DFT results

crystal & space group & system & theory & result \\
\hline
Ga2AlPO7 & Cm & - & PBEsol & mean electronic relative permittivity 3.294; long-wavelength refractive index (mean over directions) 1.815 \\
AlBAs2 & P-4m2 & -0.5% biaxial strain parallel to (001) & TM & volume 18 Å³ per atom \\